Formula	Symmetry	Case	Method	Remark	Result	lab value
Fr2LuAgBr6	No. 225	-	DFT-HSE06	-	theoretical band gap 4.3 eV	-
Sr2AsI	R-3m	+3% uniaxial strain along [1-100], other dimensions held	DFT-r2SCAN	-	energy relative to the unstrained cell 5.849 meV/atom; uniaxial stress, positive in tension 1.689 GPa	-
Zr3Mg	No. 47	-	DFT-PBEsol	-	density of states within about 0.2 eV of the Fermi level 1.036 states/eV per atom; shear modulus (Hill average) 34.30 GPa; Young's modulus (Hill average) 89.64 GPa; Drude plasma energy (mean over directions) 3.532 eV; resistivity times mean free path, ρλ (mean over directions) 13.43 10⁻¹⁶ Ω m²; Poisson's ratio (Hill average) 0.307	-
LuSbBr6	C2	-	HSE06+D3	-	theoretical smallest direct gap 3.962 eV	-
CoPd7	Fm-3m	-	TM	doubtful	net magnetic moment 0.5 μB per atom	-
Ta2Ru2CN	Pm	-	HISS	-	volume 12 Å³ per atom	-
MoGeO2	R-3m	-1% uniaxial strain along [11-20]	DFT-HSE06	doubtful	density of states within about 0.2 eV of the Fermi level 0.271 states/eV per atom	-
Hf3Sb	No. 221	-	DFT (LDA)	-	formation energy -0.3 eV per atom	-
Cu2GaAlSe4	I-4	-	DFT-PBEsol	-	theoretical band gap 0.5 eV	CuAl0.5Ga0.5Se2 (alloy): band gap 2.21 eV (single crystal, 10 K, from A exciton series, wavelength-modulated reflectivity)
MgSnO3	No. 11	-	rVV10	-	volume 14 Å³ per atom	-
MgGeO3	No. 11	-	HLE16	-	mean electron effective mass 0.53 electron masses	-
MgCd3S2Te2	Fmm2	-	PET-OMAD-S (machine-learned potential)	-	formation energy -0.6 eV per atom	-
BaPtSeO6	No. 149	lattice parameters set to BaPtTeO6 values	r²SCAN+D3(BJ)	-	lowest optical phonon at the zone centre (negative if imaginary) 82.11 cm⁻¹; mean electronic relative permittivity 4.442; long-wavelength refractive index (mean over directions) 2.108; birefringence (extraordinary less ordinary index) -0.476	-
LaPt2AgSi2	No. 164	-	DFT-PBEsol	-	density of states within about 0.2 eV of the Fermi level 0.549 states/eV per atom; shear modulus (Hill average) 42.11 GPa; Young's modulus (Hill average) 114.6 GPa; elastic constant C11 228.6 GPa; elastic constant C12 121.5 GPa; elastic constant C13 102.3 GPa	-
Sr4Mg4Si3Ge	Pm	-	DFT-r2SCAN	-	density 3.286 g/cm³; mean distance to the nearest neighbour 2.943 Å; lattice constant a 7.823 Å; lattice constant b 4.607 Å; lattice constant c 8.476 Å; β of the conventional cell 90.11 °	-
Cs2H2STe	No. 6	-	DFT-HSE06	-	lattice constant a 5.148 Å; lattice constant b 5.737 Å; lattice constant c 7.736 Å; density 3.169 g/cm³; mean distance to the nearest neighbour 2.151 Å; mean distance from Te to its nearest neighbour 1.662 Å	-